Calculations on a Ti-on-Hg substitution (TiHg) in stannite-type Cu2HgSnTe4 (1 in every 4 substituted) with r2SCAN (remark: doubtful) yield a net spin moment of the cell of 0.447 μB and a largest spin moment on one atom of 0.682 μB. Calculations on N substituting for O (3-fold site) in CaH2PbO2Br2 (Cm) (1 in 8) with PBEsol yield a net spin moment of the cell of 1 μB. Calculations on a neutral Al-on-As antisite (AlAs) in rhombohedral Al3GaSb3As (R3m, #160) (calculated in a cell of 32 atoms) with r2SCAN (remark: doubtful: the moment doesn't fit the electron count, so bands are partly filled on this k-mesh) yield a net spin moment of the cell of 0.888 μB and a largest spin moment on one atom of 0.066 μB. With r2SCAN+D3(BJ)-ATM, we obtain for a neutral vacancy on the In sublattice (VIn) (site 1 of 5) in orthorhombic In5GaAs4Sb2 (Pmm2, #25) (calculated in a cell of 24 atoms) (remark: doubtful: the moment doesn't fit the electron count, so bands are partly filled on this k-mesh) a net spin moment of the cell of 1.148 μB and a largest spin moment on one atom of 0.248 μB. Calculations on a Be-on-Si substitution (BeSi) (site 2 of 2) in orthorhombic SiO2 (Ibam, #72) (1 in every 12 substituted) with PBEsol yield a net spin moment of the cell of 2 μB and a largest spin moment on one atom of 0.369 μB. With r2SCAN+D3(BJ), we obtain for a P-on-Se substitution (PSe) in tetragonal Cd2SSe (P-4m2, #115) (1 in every 8 substituted) (remark: doubtful) a net spin moment of the cell of 0.333 μB and a largest spin moment on one atom of 0.120 μB. Calculations on a Te-on-I substitution (Te_I) in trigonal ZrVI6 (P-31m, #162) (1 in every 18 substituted) with r2SCAN+D3(BJ) (remark: not the ground state) yield a net spin moment of the cell of 8 μB and a largest spin moment on one atom of 2.641 μB. Calculations on an In-on-vanadium substitution (In_V) in cubic HfV2O7 (Pa-3, #205) (1 in every 8 substituted) with DD-RSH-CAM yield a net spin moment of the cell of 2 μB and a largest spin moment on one atom of 0.525 μB. With r2SCAN, we obtain for a Mn-on-vanadium substitution (Mn_V) in orthorhombic VOF2 (Pnn2, #34) (1 in every 8 substituted) a net spin moment of the cell of 10 μB and a largest spin moment on one atom of 3.399 μB. With r2SCAN, we obtain for a Nb-on-Si substitution (NbSi) in cubic BaSi2 (P4332, #212) (1 in every 16 substituted) a net spin moment of the cell of 2.999 μB and a largest spin moment on one atom of 1.645 μB. With LDA, we obtain for Re substituting for Mg in antifluorite Mg2Ge (Fm-3m) (1 in 16) (remark: doubtful) a net spin moment of the cell of 0.478 μB and a largest spin moment on one atom of 0.260 μB. With vdW-DF-C09, we obtain for S substituting for F (site 1 of 2) in MgMoF6 (C2/m) (1 in 24) a net spin moment of the cell of 7 μB and a largest spin moment on one atom of 1.594 μB. Calculations on a neutral Sc vacancy in Sc3IrO6 (R-3) (40-atom cell) with mBJ yield a net spin moment of the cell of 3 μB and a largest spin moment on one atom of 0.757 μB. With r2SCAN-L, we obtain for a neutral vacancy on the Hf sublattice (VHf) (site 2 of 2) in orthorhombic HfSnO4 (Pmmm, #47) (calculated in a cell of 24 atoms) a net spin moment of the cell of 4 μB and a largest spin moment on one atom of 0.725 μB. With r2SCAN, we obtain for a Co-on-Cu substitution (CoCu) in monoclinic Cu2CdSnSeTe3 (Cm, #8) (1 in every 8 substituted) a net spin moment of the cell of 2.049 μB and a largest spin moment on one atom of 1.907 μB. With AK13, we obtain for a Cd-on-Mn substitution (CdMn) in monoclinic SrMnF5 (C2/c, #15) (1 in every 4 substituted) (remark: not the ground state) a net spin moment of the cell of 11 μB and a largest spin moment on one atom of 3.560 μB.